When the Fe + Re system (two neutral atoms in free space) (spin treatment: unrestricted, state: lowest found) is calculated with scalar-relativistic Hartree-Fock (remark: unlike r2SCAN's), the net unpaired electron count at an internuclear distance of 0.45 Å is 3, the net unpaired electron count at an internuclear distance of 0.5 Å is 5, the net unpaired electron count at an internuclear distance of 1.1 Å is 1, the net unpaired electron count at an internuclear distance of 1.5 Å is 1, the net unpaired electron count at an internuclear distance of 1.6 Å is 1 and the net unpaired electron count at an internuclear distance of 1.8 Å is 1.
We ran harmonic transition-state theory on rev-vdW-DF2 on the dissociation of adsorbed SiHF3 into adsorbed SiF3 and H on Si/Ti-terminated C54 TiSi2(131) (a < b < c setting) (remark: this method missed its lab check on barriers; no saddle, as the path falls straight to the products) and found that its lg(k_fwd/s⁻¹) at 200 °C is 12.2, its lg(k_fwd/s⁻¹) at 300 °C is 12.3, its lg(k_fwd/s⁻¹) at 400 °C is 12.3, its log10 of the backward rate constant in site⁻¹ s⁻¹ at 300 °C and unit coverages is 10.6 and its log10 of the reaction probability per gas-surface collision at 300 °C is 0.0.